Formula  Symmetry  Case  measured  Functional  Result
tetragonal BiInO$_{2}$S  P4mm  same cell size and shape as BiGaO$_{2}$S  -  r²SCAN+D3(BJ)  lowest optical phonon at the zone centre (negative if imaginary) 104.8 cm⁻¹; mean electronic relative permittivity 6.521; long-wavelength refractive index (mean over directions) 2.554; birefringence (extraordinary less ordinary index) -0.322
orthorhombic TlCu$_{2}$Bi  Pmmn  -  -  HSEsol  lowest optical phonon at the zone centre (negative if imaginary) 34.70 cm⁻¹
tetragonal HgGaS$_{2}$  I4/mcm  same cell size and shape as InGaS$_{2}$  -  GGA-PBEsol  lowest optical phonon at the zone centre (negative if imaginary) -167.1 cm⁻¹
CuAg  P6/mmm  on the lattice of CuIn  -  PET-OMat-S (machine-learned potential)  lowest optical phonon at the zone centre (negative if imaginary) -37.38 cm⁻¹
Te2As2S  R-3m  -  -  rev-vdW-DF2  lowest optical phonon at the zone centre (negative if imaginary) 49.65 cm⁻¹
tetragonal Ca$_{3}$LaFe$_{4}$C$_{4}$  I4mm  -  -  GGA-PBEsol  lowest optical phonon at the zone centre (negative if imaginary) 92.09 cm⁻¹
orthorhombic Sr$_{4}$N$_{2}$Se  Cmcm  -  -  r²SCAN  lowest optical phonon at the zone centre (negative if imaginary) 37.49 cm⁻¹
orthorhombic ordered Sn$_{0.6}$Si$_{0.4}$  Imm2  -  -  PET-OMAD-S (machine-learned potential)  lowest optical phonon at the zone centre (negative if imaginary) 31.01 cm⁻¹
trigonal NbPt$_{2}$S$_{5}$Se  P3m1  -  -  r²SCAN+D3(BJ)  lowest optical phonon at the zone centre (negative if imaginary) 27.59 cm⁻¹
K2In2SiGe3O12  P1  -  -  r²SCAN  lowest optical phonon at the zone centre (negative if imaginary) 75.54 cm⁻¹; mean electronic relative permittivity 3.185; long-wavelength refractive index (mean over directions) 1.785
AgAlS2  P-4m2  at 1.5 GPa  AgAlS2 (chalcopyrite, I-42d) at ambient pressure: refractive index = 2.3  GGA-PBEsol  lowest optical phonon at the zone centre (negative if imaginary) 62.55 cm⁻¹; mean electronic relative permittivity 6.165; long-wavelength refractive index (mean over directions) 2.483; birefringence (extraordinary less ordinary index) 0.141
tetragonal Rb$_{2}$CdF$_{2}$I$_{2}$  I4/mmm  (001)-plane biaxial strain: -1.5%  -  GGA-PBEsol  lowest optical phonon at the zone centre (negative if imaginary) 37.31 cm⁻¹; mean electronic relative permittivity 3.470; long-wavelength refractive index (mean over directions) 1.863; birefringence (extraordinary less ordinary index) 0.154